DFT results

monoclinic Ag1 I4 V1 (C2, monoclinic); HLE16; magnetic moment: 0.0 μB per atom
monoclinic Hg2 P4 Sr3 (C2/m, monoclinic), biaxial ε<sub>∥</sub> = +1%, (010) plane; PBEsol; energy relative to the unstrained cell: 1.437 meV/atom; mean in-plane stress, positive in tension: 0.995 GPa
tetragonal Cd1 Mg1 Y6 Zn4 (P4/mmm, tetragonal); HSE12; calculated band gap: 0.0 eV
tetragonal Pb1 Pd2 Sc2 (P4/mbm, tetragonal), biaxial ε<sub>∥</sub> = -1.5%, (110) plane; PBEsol (remark: doubtful); density of states within about 0.2 eV of the Fermi level: 0.472 states/eV per atom
NiAs-type BeTe (P6<sub>3</sub>/mmc, hexagonal), at 5 GPa; SCAN; volume: 18 Å³ per atom
NbW2CN2 (Amm2), -3% uniaxial strain along [100]; r²SCAN; density of states within about 0.2 eV of the Fermi level: 0.299 states/eV per atom; energy relative to the unstrained cell: 24.37 meV/atom; uniaxial stress, positive in tension: -24.63 GPa
tetragonal Ba1 Cu2 In1 S4 (I-42m, tetragonal); SevenNet-0 (machine-learned potential); volume: 23 Å³ per atom
triclinic P1 S4 Sc1 (P-1, triclinic), (001) in-plane biaxial strain of -2.25%, no out-of-plane cell relaxation; r2SCAN+D3(BJ); mean distance to the nearest neighbour: 2.111 Å; shortest distance from P to its first shell of neighbours: 1.988 Å; longest distance from P to its first shell of neighbours: 2.052 Å
monoclinic S5 Se1 Ti1 Zr2 (Cm, monoclinic); M05-2X; calculated band gap: 3.5 eV
TaMo2 (Fd-3m); HSEsol; calculated band gap: 0.0 eV
InNi7O12 (Im-3); PBEsol (remark: doubtful); formation energy: -0.9 eV per atom
monoclinic Pt1 Sn1 Te4 (C2/m, monoclinic); LDA+SOC; calculated band gap: 0.0 eV